formula & case & theory & Cl–Ga nearest-neighbour bond length for charge +1 [angstrom] & Cl–Ga nearest-neighbour bond length for charge -1 [angstrom] \\
\hline
gallium arsenide & point defect Cl$_\text{i}$ & DD-RSH-CAM & 2.24 & 2.44 \\